1. GeSi7C8 [P3m1]: PBEsol direction-averaged hole mass mh (harmonic mean) 0.617 mₑ
2. Na₂CaH₂Cl₂ [P4/mmm, #123]: r2SCAN+D3(BJ) direction-averaged hole mass mh (harmonic mean) 1.180 mₑ